Simulation summary

The (120) surface of CuNi9O10 [P-1] (ending in O over CuNi9O8) was studied in r²SCAN+U, where its local moment on the nickel atoms nearest the surface equals 1.65 μB and its local moment on the copper atoms nearest the surface equals 0.62 μB.
Within r²SCAN+rVV10, the (1$\bar{1}$1) facet of C$_{30}$H$_{28}$CuN$_{8}$O$_{6}$S$_{2}$ [P$\bar{1}$, triclinic] (top layer H (out of C$_{2}$H$_{2}$), then H (out of CH), O, half a layer of C$_{4}$H$_{6}$, H, C (out of CH), H, H$_{2}$N, C$_{2}$H (out of C$_{2}$H$_{2}$) and C) is found to have a local moment on the copper atoms nearest the surface of 0.65 μB.
Within r2SCAN, the (110) facet of MnGaSn intermetallic [I4/mmm, tetragonal] (top layer half a layer of Mn, then GaSn) is found to have a local moment on the manganese atoms nearest the surface of 3.92 μB.
Within r²SCAN+rVV10, the (001) facet of C$_{14}$H$_{14}$MnN$_{2}$O$_{5}$S$_{2}$ [C2/c, monoclinic] (top layer H (out of CHS), then half a layer of H, CS (out of CHS), H, C, 2 C, O, CH, C, HO, C, N, H, H, MnO, H, H, N, C, HO, C, CH, O, 2 C, C, H and CHS) is found to have a local moment on the manganese atoms nearest the surface of 4.26 μB.
The (110) facet of europium difluoride [Fm$\bar{3}$m, cubic] (top layer half a layer of EuF$_{2}$, then EuF$_{2}$) was studied in r2SCAN, where its local moment on the europium atoms nearest the surface equals 6.74 μB.
Within r²SCAN+U, the (100) surface of FeIn3Ti2O10 [P21] (ending in O over O and 2 O) is found to have a local moment on the iron atoms nearest the surface of 3.77 μB.
Within r2SCAN, the (001) facet of V$_{2}$CsOS$_{2}$ [P4/mmm, tetragonal] (top layer half a layer of Cs, then S) (remark: The work function lies outside the usual range, so it may be wrong) is found to have a local moment on the vanadium atoms nearest the surface of 1.60 μB.
Within r²SCAN+U, the (001) surface of NbVO4 [C2/m] (ending in 2 O over V) is found to have a local moment on the vanadium atoms nearest the surface of 1.47 μB.
Within r2SCAN, the (10-10) surface of D019 Co3Pt [P63/mmc] (ending in Pt over Co) is found to have a local moment on the platinum atoms nearest the surface of 0.38 μB and a local moment on the cobalt atoms nearest the surface of 2.12 μB.
The (001) facet of rubidium calcium iron arsenide RbCaFe$_{4}$As$_{4}$ [P4/mmm, tetragonal] (top layer half a layer of Rb, then As) was studied in r2SCAN, where its local moment on the iron atoms nearest the surface equals 2.86 μB.
Within r²SCAN+U, the (010) surface of La2NiO3F2 [Cccm] (ending in half a plane of O over F) is found to have a local moment on the nickel atoms nearest the surface of 1.66 μB.
CeCo3B2 (0001) [P6/mmm] (terminated by half a layer of CeB2 over 3 Co) was studied in r2SCAN, where its local moment on the cerium atoms nearest the surface equals 1.07 μB.